Formula	Space group	Case	Functional	Result
Ca₂Pt₃Sn	#166	-	r2SCAN	main component V_zz of the EFG tensor at Pt -18.0 ×10²¹ V/m²; EFG asymmetry parameter η at the Pt site 0.50
Pt₂Ag₆Au	#12	-	r2SCAN	main component V_zz of the EFG tensor at Pt 3.35 ×10²¹ V/m²; EFG asymmetry parameter η at the Pt site 0.06; main component V_zz of the EFG tensor at Au 12.7 ×10²¹ V/m²; EFG asymmetry parameter η at the Au site 0.04; Au quadrupolar coupling constant C_Q (absolute value) 168 MHz; highest-frequency Au NQR line 83.8 MHz
Rb₃Ce₃USe₈	#166	-	r2SCAN+rVV10	main component V_zz of the EFG tensor at Rb -4.16 ×10²¹ V/m²; EFG asymmetry parameter η at the Rb site 0.24; Rb quadrupolar coupling constant C_Q (absolute value) 13.4 MHz; highest-frequency Rb NQR line 6.78 MHz
AcPtSn₂	#63	-	r2SCAN	main component V_zz of the EFG tensor at Pt -3.00 ×10²¹ V/m²; EFG asymmetry parameter η at the Pt site 0.40
CuAuAl	#40	-	r2SCAN	main component V_zz of the EFG tensor at Au -19.5 ×10²¹ V/m²; EFG asymmetry parameter η at the Au site 0.02
double perovskite Sr₂YIrO₆	#14	-	r2SCAN	main component V_zz of the EFG tensor at Ir -8.68 ×10²¹ V/m²; EFG asymmetry parameter η at the Ir site 0.88; Ir quadrupolar coupling constant C_Q (absolute value) 171 MHz; highest-frequency Ir NQR line 96.0 MHz
LaPt2In5	Immm	-	r2SCAN	main component V_zz of the EFG tensor at Pt 4.08 ×10²¹ V/m²; EFG asymmetry parameter η at the Pt site 0.57
AuInS2	R-3m	-	r2SCAN	main component V_zz of the EFG tensor at Au -49.9 ×10²¹ V/m²; EFG asymmetry parameter η at the Au site 0.00; Au quadrupolar coupling constant C_Q (absolute value) 660 MHz; highest-frequency Au NQR line 330 MHz
ThPt2B2C	I4/mmm	-	r2SCAN	main component V_zz of the EFG tensor at Pt 7.35 ×10²¹ V/m²; EFG asymmetry parameter η at the Pt site 0.00
Mn₂Pd₃Au₂	#12	-	r2SCAN	main component V_zz of the EFG tensor at Au 5.42 ×10²¹ V/m²; EFG asymmetry parameter η at the Au site 0.96
RhIrSe₆	#2	-	r2SCAN	main component V_zz of the EFG tensor at Ir 7.67 ×10²¹ V/m²; EFG asymmetry parameter η at the Ir site 0.73; Ir quadrupolar coupling constant C_Q (absolute value) 151 MHz; highest-frequency Ir NQR line 82.0 MHz
Co₅Ni₄Pt	#1	-	r2SCAN	main component V_zz of the EFG tensor at Pt -1.07 ×10²¹ V/m²; EFG asymmetry parameter η at the Pt site 0.33
AuScS₂	#15	-	r2SCAN	main component V_zz of the EFG tensor at Au -43.0 ×10²¹ V/m²; EFG asymmetry parameter η at the Au site 0.06; Au quadrupolar coupling constant C_Q (absolute value) 569 MHz; highest-frequency Au NQR line 284 MHz
BaLaSn₂	#63	119Sn Mössbauer spectroscopy	r2SCAN	main component V_zz of the EFG tensor at Sn -16.7 ×10²¹ V/m²
FeCo₂Ir	#123	-	r2SCAN	main component V_zz of the EFG tensor at Ir -0.54 ×10²¹ V/m²; EFG asymmetry parameter η at the Ir site 0.00; Ir quadrupolar coupling constant C_Q (absolute value) 10.6 MHz; highest-frequency Ir NQR line 5.29 MHz
Rb₃NaIr₂O₉	#194	-	r2SCAN	main component V_zz of the EFG tensor at Ir -4.66 ×10²¹ V/m²; EFG asymmetry parameter η at the Ir site 0.00
Sc₂Pd₂Au	#127	-	r2SCAN	main component V_zz of the EFG tensor at Au 28.9 ×10²¹ V/m²; EFG asymmetry parameter η at the Au site 0.00; Au quadrupolar coupling constant C_Q (absolute value) 382 MHz; highest-frequency Au NQR line 191 MHz
Sc₃AuAl₂	#123	-	r2SCAN	main component V_zz of the EFG tensor at Au -5.79 ×10²¹ V/m²; EFG asymmetry parameter η at the Au site 0.00; Au quadrupolar coupling constant C_Q (absolute value) 76.6 MHz; highest-frequency Au NQR line 38.3 MHz
BaLaAuSe₃	#11	-	r2SCAN+rVV10	main component V_zz of the EFG tensor at Au 11.0 ×10²¹ V/m²; EFG asymmetry parameter η at the Au site 0.21; Au quadrupolar coupling constant C_Q (absolute value) 146 MHz; highest-frequency Au NQR line 73.6 MHz
ScAu	#11	-	r2SCAN	main component V_zz of the EFG tensor at Au 24.5 ×10²¹ V/m²; EFG asymmetry parameter η at the Au site 0.02
AuInSe₂	#5	-	r2SCAN+rVV10	main component V_zz of the EFG tensor at Au -43.9 ×10²¹ V/m²; EFG asymmetry parameter η at the Au site 0.12; Au quadrupolar coupling constant C_Q (absolute value) 580 MHz; highest-frequency Au NQR line 291 MHz
Eu3Pt7B2	R-3m	-	r2SCAN	main component V_zz of the EFG tensor at B -0.13 ×10²¹ V/m²; B quadrupolar coupling constant C_Q (absolute value) 0.126 MHz; highest-frequency B NQR line 0.063 MHz
Mg₂CoIrAs₂	#72	-	r2SCAN	main component V_zz of the EFG tensor at Ir -0.30 ×10²¹ V/m²; EFG asymmetry parameter η at the Ir site 0.98; Ir quadrupolar coupling constant C_Q (absolute value) 5.91 MHz; highest-frequency Ir NQR line 3.40 MHz
ErIr3B2	P6/mmm	-	r2SCAN	main component V_zz of the EFG tensor at Ir 17.3 ×10²¹ V/m²; EFG asymmetry parameter η at the Ir site 0.49; Ir quadrupolar coupling constant C_Q (absolute value) 341 MHz; highest-frequency Ir NQR line 178 MHz; main component V_zz of the EFG tensor at B -0.34 ×10²¹ V/m²
Mg₃RhIr₂Sn₃	#189	-	r2SCAN	main component V_zz of the EFG tensor at Ir 10.0 ×10²¹ V/m²; EFG asymmetry parameter η at the Ir site 0.00; Ir quadrupolar coupling constant C_Q (absolute value) 198 MHz; highest-frequency Ir NQR line 99.1 MHz
CrPaOsO₆	#163	-	r2SCAN+U	main component V_zz of the EFG tensor at Os 29.4 ×10²¹ V/m²; EFG asymmetry parameter η at the Os site 0.66
TiIr	#63	-	r2SCAN	main component V_zz of the EFG tensor at Ir 3.90 ×10²¹ V/m²; EFG asymmetry parameter η at the Ir site 0.13; Ir quadrupolar coupling constant C_Q (absolute value) 76.9 MHz; highest-frequency Ir NQR line 38.6 MHz
Mo₃PtB₃	#63	-	r2SCAN	main component V_zz of the EFG tensor at Pt 8.40 ×10²¹ V/m²; EFG asymmetry parameter η at the Pt site 0.09
Ir₂Zn₃Al₈	#65	-	r2SCAN	main component V_zz of the EFG tensor at Ir -10.4 ×10²¹ V/m²; EFG asymmetry parameter η at the Ir site 0.76; Ir quadrupolar coupling constant C_Q (absolute value) 205 MHz; highest-frequency Ir NQR line 112 MHz
Sr₄AuIn	#62	-	r2SCAN	main component V_zz of the EFG tensor at Au -12.7 ×10²¹ V/m²; EFG asymmetry parameter η at the Au site 0.20; Au quadrupolar coupling constant C_Q (absolute value) 168 MHz; highest-frequency Au NQR line 84.5 MHz
RuIr₃	#221	-	r2SCAN	main component V_zz of the EFG tensor at Ir 0.38 ×10²¹ V/m²; EFG asymmetry parameter η at the Ir site 0.00; Ir quadrupolar coupling constant C_Q (absolute value) 7.58 MHz; highest-frequency Ir NQR line 3.79 MHz
Sr8PdPtAu2	P2/m	-	r2SCAN	main component V_zz of the EFG tensor at Au -3.26 ×10²¹ V/m²; EFG asymmetry parameter η at the Au site 0.50; Au quadrupolar coupling constant C_Q (absolute value) 43.1 MHz; highest-frequency Au NQR line 22.4 MHz